| Crystal | Method | Remark | Result |
|---|---|---|---|
| Fd-3m Bi2Ir2O7(100) on Pm-3m AuZn(100) | r2SCAN+rVV10 | - | work of separation 2.58 J/m2; minimum atom–atom distance between film and substrate 1.90 Å; contact potential difference (CPD) -0.112 eV |
| Zr(0001) [P63/mmc] contact on HfO2(101) [P42/nmc], coincidence cell 3 | r2SCAN+rVV10 with HSE06 band edges | this method failed a lab check: a barrier's change between two metals on one substrate | barrier height ΦBn 1.35 eV; barrier height ΦBp 4.95 eV |